First-principles data

Crystal & System & Functional & Remark & Surface energy (mean of both faces, relative to the crystal and free NH3 and H2O at 0 K) [J/m^2] & Relative energy (references: monoclinic P21/c bulk, free NH3 and free H2O, 0 K) [meV per cation] & E_sub per O replaced by NH (referenced to the clean slab, NH3 consumed, H2O formed, negative if favored) [eV] \\
\hline
a free-standing (110) film of 8 cation layers cut from monoclinic (P21/c) ZrO2 & with 3 × (O replaced by NH) on each face per 39 Å² cell & PBEsol on r2SCAN+rVV10 geometries & not checked against measurements & 2.66 & 800.6 & 1.034 \\